Within r2SCAN on r2SCAN+rVV10 geometries, a C atom (in C10H9ClHf; bonded to 2 C and Hf, and to 2 W of the surface) of reacted HfCp2Cl2 (split into C10H9ClHf (on W), H (on W) and Cl (on W)) on bare W(110) (coverage 0.88 per nm²) (remark: other products may be lower) is found to have a ground-state q_Bader(C) of -0.49 e, a Bader charge on core-ionised C, counting the hole's positive charge of -1.27 e and an adsorbate's uptake of Bader electrons in response to core ionisation (overstates the charge transfer) of 0.91.
Within RPBE//r2SCAN+rVV10, the reaction GaCH3(g) → GaCH3* (adsorption of a growth species) on 2×2 Ga adatom structure of clean GaN(000-1) (periodic surface cell, 1.05 nm²) (remark: not checked against measurements; a bond of the slab itself opens; includes a rearrangement of the surface) is found to have an E_ads (negative for exothermic adsorption) of -2.58 eV.
Within HSE06, La on Al's site in a stack of amorphous Al₂O₃ between TiN(001) electrodes with 5.2 more O per nm² (3.6 Å from the electrode's outer plane at interface 1, in the amorphous Al2O3, at a site bonded to 1 N + 5 O, 8.6×10¹³ per cm²) (remark: one site in one model; the defect moves or rebonds away from this site) is found to have a defect-to-electrode electron transfer (Bader charge analysis) of -0.15 and a Bader charge on La of 2.27 e.
Within HSE06 on r2SCAN geometries, an O atom (neighbours Ga at 1.85 Å (which has 3 O), Ga at 1.87 Å (4 O), Ga at 1.99 Å (5 O); 3.48 Å from the defect) at an O vacancy (charge +1; the missing O was bonded to 2 Ga and 1 Zn; nearest metals Ga at 1.8 Å, Zn at 2.4 Å, Ga at 3.0 Å, Ga at 3.1 Å and Ga at 3.2 Å) in Ga-Zn-O in the amorphous phase (Ga:Zn at. ratio 2:1) (remark: a learned potential made the glass; this form is never the stable one in HSE06) is found to have a l = 0 component of the spin population in the atom's PAW augmentation sphere of 0.007 electrons and a l = 1 projected spin population in the atom's PAW augmentation sphere of 0.046 electrons.
An O atom (bonded to 3 Hf at 2.04 to 2.13 Å; 2.6 Å from the defect's centre; 4.5 Å into the monoclinic HfO2 from the interface) at interstitial H (charge -1; 4.5 Å into the monoclinic HfO2 from the interface) in a stack of m-HfO₂(001)/a-SiO₂ heterostructure was studied in PBEsol ΔSCF on HSE06 geometries (remark: atoms' shifts narrowly missed their lab check; one small model of the interface), where its ΔBE (O 1s, same atom, with defect minus without) equals -0.20 eV, its O 1s initial-state shift referenced to the same atom without the defect equals -0.18 eV and its final-state (screening) contribution to the O 1s binding energy shift relative to the same atom in the defect-free structure equals -0.02 eV.
Within r2SCAN + Boltzmann transport with a constant mean free path, SrCd2Ge2 (I4/mmm) (r2SCAN structure) (remark: not checked against measurements) is found to have a transverse ordinary magnetoresistance Δρ/ρ0 (three-axis mean, B × mean free path = 100 T·nm) of 2.8 %, a transverse ordinary magnetoresistance Δρ/ρ0 (three-axis mean, B × mean free path = 1000 T·nm) of 69 %, a longitudinal orbital magnetoresistance Δρ/ρ at Bℓ = 100 T nm, averaged over three axes of 1.5 % and a longitudinal orbital magnetoresistance Δρ/ρ at Bℓ = 1000 T nm, averaged over three axes of 16 %.
The reaction O-HfCl3* + H2O → O-HfCl2(OH)* + HCl (co-reactant's ligand exchange; following O-H* + HfCl4 → O-HfCl3* + HCl; the grafted Hf is bonded to two O and one OH of the surface) on amorphous Ta₂O₅ with an areal OH density of 4.7 groups/nm² (periodic surface cell, 1.27 nm²) was studied in transition-state theory on r2SCAN+rVV10 (remark: this method missed its lab check on barriers; a lower path may exist; one patch of a glass that a learned potential made; other bonds change too; the barrier may be largely the molecule's release from another site; the products lie above the transition state), where its base-10 logarithm of the rate constant (s⁻¹) at 400 °C, with the adsorbed state as the initial state equals 6.6.
An In atom (with a share of the trapped electrons; neighbours O at 2.13, 2.15, 2.19 and 2.33 Å; nearest metal Ga at 2.73 Å; 4.96 Å from the defect) at an O vacancy holding one H (charge -1; as H on metal; the missing O was bonded to 3 Ga; nearest metals Ga at 1.9 Å, Ga at 2.4 Å, Ga at 2.5 Å, Ga at 2.7 Å and Zn at 3.4 Å) in amorphous InGaZnO₄ cooled from the melt at 3 K/ps was studied in HSE06 on r2SCAN geometries (remark: such values missed their lab check, which had only other elements; a learned potential made the glass; it may ionize in a larger cell; metals trap two of the electrons, and in HSE06 such forms are almost never as stable as charge +1; the sign means little, as η is near 1), where its ¹¹⁵In quadrupolar coupling constant C_Q equals 149 MHz and its η (EFG) equals 0.96.
gaseous [ScEt3]2 was studied in PBE0-D3(BJ), where its dipole moment equals 0.32 D, its highest occupied molecular orbital (HOMO) energy equals -5.95 eV, its computed energy difference between the LUMO and the HOMO equals 5.27 eV, its zero-point vibrational energy (ZPVE) equals 996.2 kJ mol⁻¹, its S°(298 K) equals 730 J/(mol K) and its harmonic wavenumber of the most intense infrared absorption equals 3053 cm⁻¹.
Ca and Ti co-doped wurtzite Al₀.₆₇Sc₀.₃₃N (4.17% and 4.17% of cation sites, respectively) (unstressed, disorder represented by a single Al₂₈Sc₁₆Ti₂Ca₂N₄₈ quasirandom cell) was studied in LDA, where its longitudinal acoustic velocity along c (open circuit) equals 8.20 km/s.
Within r2SCAN+rVV10, a C atom (in C5H11O2; bonded to 3 H and C; one of 3 alike) of reacted tBuCOOH (turned into C5H11O2 (with H from the slab, on Si)) on Si0.5Ge0.5(100)-(2×1), with one H on each dimer atom (coverage 0.82 per nm²) (remark: one random arrangement of the alloy; other products may be lower) is found to have a C–H bond length of 1.09 Å, a d_C-C of 1.53 Å and a height above the topmost non-hydrogen atom of the adsorbate-free surface of 4.7 Å.
Within r2SCAN, cleavage along the (100) plane of NiAl (nickel monoaluminide) (Pm-3m, No. 221) (split across an interplanar gap of 1.43 Å, exposing nickel on one face and aluminum on the opposite face) (remark: not checked against measurements; r2SCAN probably overstates the clean faces' magnetism) is found to have a work of cleavage into two relaxed (1×1) surfaces of 5.22 J/m^2, a rigid W_sep (both faces together, unrelaxed) of 5.36 J/m^2, a σ_max of the rigid traction–separation curve of 29.8 GPa, a critical opening δc at peak cohesive stress of 0.8 Å and a rigid separation energy per cut bond of 0.46 eV.
Within transition-state theory on rev-vdW-DF2//r2SCAN+rVV10, the reaction O-H* + MoO2Cl2 → O-MoO2Cl* + HCl at a full inhibitor layer of 1,3-diisopropylimidazol-2-ylidene (bound by IiPr → IiPr*; 0.9 per nm²) on a-Al₂O₃ slab with 7.2 surface OH per nm² (1.11 nm² supercell, gas pressure 10 Pa) (remark: not checked against measurements; one patch of a glass that a learned potential made; the slab has a lower form; with estimated vibrations) is found to have an Arrhenius activation energy Ea with the adsorbed state as initial state, T = 400 °C of 0.69 eV, a log10 of the rate constant from the adsorbed state in s⁻¹ at 400 °C of 8.0, a base-10 logarithm of the reverse rate coefficient in s⁻¹ at 400 °C of 7.5, an EA (Arrhenius) for volatile product desorption at 400 °C of 0.62 eV, a log10 of the rate coefficient for desorption of the gaseous product in s⁻¹ at 400 °C of 10.6 and a log10 of the probability of reaction per gas-surface collision at 400 °C of 0.0.
SiMe3(NEt2) adsorbed on β-Si3N4(0001) with 6.0 F and 6.0 NH per nm² (molecular adsorption, coverage 0.67 nm⁻²) was studied in RPBE-D3//r2SCAN+rVV10 (remark: not checked against measurements), where its adsorption energy (negative if bound) equals -0.54 eV.
the polar dissociation of an isolated BCl₃(NH₃) molecule to BCl₃⁻ and NH₃⁺ by electron impact was studied in PBE0-D3(BJ)//ωB97X-D3(BJ) (remark: not checked against measurements), where its thermodynamic threshold (T = 0 K) equals 10.46 eV.
Within G0W0@r2SCAN + r2SCAN+rVV10 relaxation energies, C on S's site in 2H-MoS2 (P63/mmc) (remark: not converged with the cell's size; not checked against measurements) is found to have an acceptor ionization energy (0/-) of 0.71 eV.